r2SCAN+rVV10 run on calcium iridium oxide (Ca₅Ir₃O₁₂) (P-62m), lead dopant on a calcium site (6-fold site), 1 in 10 (remark: doubtful: it includes the strain energy of another functional's geometry) finished: substitution energy E_sub = 3.97 eV
HSE06 run on In₄Al₄As₅Sb₃ (Cm), neutral aluminum-on-arsenic antisite (site 3 of 5), 32-atom cell finished: calculated E_LUMO − E_HOMO = 0.000 eV
LDA run on wurtzite indium mononitride (P6₃mc), lithium dopant on an indium site, 1 in 18 (remark: doubtful) finished: M_tot per cell = 0.142 μB, largest atomic spin magnetic moment = 0.030 μB
AM05 run on Hf₂SiGe (P4/mmm) finished: transverse sound velocity v_t of the polycrystalline aggregate = 2.066 km/s, Debye temperature derived from elastic moduli = 259.5 K